First-principles data

According to GGA-PBE, Ir substituting for Ta in MgTa2O6 (P42/mnm) (1 in 8) has a net spin moment of the cell of 2 μB and a largest spin moment on one atom of 1.102 μB. At the RPBE level, the neutral Va_Al defect (site 1 of 3) in ordered Ga0.5Al1.5O3 (Cm, no. 8) (periodic cell with 30 atoms) shows a net spin moment of the cell of 3 μB and a largest spin moment on one atom of 0.639 μB. According to GGA-PBE, the In_Ge defect in Ge3N4 (germanium(IV) nitride) (I-43d, no. 220) (on 1 of 12 sublattice sites) has a net spin moment of the cell of 1 μB and a largest spin moment on one atom of 0.075 μB. According to GGA-PBE, the neutral Ti_La defect (9-fold site) in La4Ti3O12 (R-3, no. 148) (periodic cell with 38 atoms) has a net spin moment of the cell of 1 μB and a largest spin moment on one atom of 0.352 μB. According to PBE+D3(BJ), the Br_Se defect (next to 3 Ga) in ordered In0.75Ga0.25Te0.5Se0.5 (P3m1, no. 156) (on 1 of 8 sublattice sites) (remark: doubtful) has a net spin moment of the cell of 0.110 μB and a largest spin moment on one atom of 0.008 μB. According to optB88-vdW, the Ta_Sn defect in SnSi2Ge3 (Cm, no. 8) (on 1 of 5 sublattice sites) has a net spin moment of the cell of 1 μB and a largest spin moment on one atom of 0.738 μB. At the rSCAN level, the P_C defect (site 2 of 4) in 8H-silicon carbide (P63mc, no. 186) (P doping level: 12.5%) (remark: doubtful) shows a net spin moment of the cell of 0.205 μB and a largest spin moment on one atom of 0.014 μB. At the GGA-PBE level, the neutral Va_Si defect in α-cristobalite silicon dioxide (P41212, no. 92) (periodic cell with 24 atoms) shows a net spin moment of the cell of 4 μB and a largest spin moment on one atom of 0.565 μB.